First-principles data

TaMn2Co3 in Cmmm, (010) surface, 18.5 Å film | PBEsol | surface formation energy 2.57 J m⁻²
monoclinic CoSi in P2₁/c, (001) face, 9.0 Å thick film | MACE-MPA-0 (machine-learned potential) | surface formation energy 1.70 J m⁻²
tetragonal MgNi₂P₂ in I4/mmm, (100) face, 7.6 Å thick film | PBEsol | surface formation energy 1.23 J m⁻²
orthorhombic V₅Co in Cmmm, (010) face, 18.3 Å thick film | PBEsol | surface formation energy 3.20 J m⁻²
ZrAg5 in P4/mmm, (110) surface, 6.2 Å film | LDA (remark: doubtful: it includes the strain energy of another functional's geometry) | surface formation energy 1.59 J m⁻²
trigonal RhNi₂Te₆ in P3̄1m, (101̄0) face, 11.6 Å thick film | r2SCAN+rVV10 | surface formation energy 0.86 J m⁻²
trigonal Ta₂W in P3̄m1, (112̄0) face, 9.1 Å thick film | HISS (remark: doubtful: it includes the strain energy of another functional's geometry) | surface formation energy 3.18 J m⁻²
orthorhombic BiNbO₄ in Cmc2₁, (110) face, 7.6 Å thick film | LDA (remark: doubtful: it includes the strain energy of another functional's geometry) | surface formation energy 0.72 J m⁻²